Simulation summary

## monoclinic vanadium tin sulfide VSnS4 (#12)
LDA results
net spin moment: 0.11 Bohr magnetons per atom

## monoclinic manganese platinum selenide MnPt2Se6 (#12), sheet, thickness 1 layer
HSE06 results
net spin moment: 0.33 Bohr magnetons per atom

## cubic intermetallic CrIr3 (#221)
BLYP results
net spin moment: 0.30 Bohr magnetons per atom

## Cs2MoOF5, (100) film, approx. thickness: 10 Å, orientation: {110} (parent cubic basis), substitution: Cl for outermost F
GGA-PBEsol results
net spin moment: 0.11 Bohr magnetons per atom

## (101) tetragonal intermetallic Cr2Rh3Zn surface (#123), thickness t = 5.7 Å
r²SCAN results
net spin moment: 1.09 Bohr magnetons per atom

## Heusler PrAu2In
MS0 results
net spin moment: 0.58 Bohr magnetons per atom

## (11-20) rhombohedral thallium manganese tin chloride Tl2MnSnCl6 surface (#148), thickness t = 14.8 Å
BEEF-vdW results
remark: not the ground state
net spin moment: 0.50 Bohr magnetons per atom

## (100) orthorhombic manganese aluminum boride Mn3Al2B2 surface (#65), thickness t = 7.1 Å
WC results
net spin moment: 0.66 Bohr magnetons per atom

## (11-20) hexagonal intermetallic Co3Al surface (#187), thickness t = 7.7 Å
r²SCAN results
net spin moment: 1.25 Bohr magnetons per atom

## gadolinium platinum silicide GdPtSi, (110) film, roughly 7 Å in thickness, outermost Pt sites occupied by Pd
r²SCAN results
net spin moment: 2.42 Bohr magnetons per atom

## (100) tetragonal strontium copper manganese germanide SrCuMnGe2 surface (#119), thickness t = 6.3 Å
GGA-PBEsol results
net spin moment: 0.60 Bohr magnetons per atom

## monoclinic intermetallic Pt5Ni (#6)
LDA results
net spin moment: 0.23 Bohr magnetons per atom

## monoclinic hafnium titanium chromium carbide HfTi2CrC4 (#12)
LDA results
net spin moment: 0.15 Bohr magnetons per atom

## (11-20) trigonal rubidium cobalt bismuth chloride RbCoBiCl6 surface (#149), thickness t = 10.0 Å
LDA results
net spin moment: 0.33 Bohr magnetons per atom

## (110) tetragonal intermetallic Ti2TaMn3 surface (#123), thickness t = 8.4 Å
GGA-PBEsol results
net spin moment: 0.41 Bohr magnetons per atom

## (001) α-Sr2VO4 surface (#139), thickness t = 18.9 Å
r²SCAN results
net spin moment: 0.14 Bohr magnetons per atom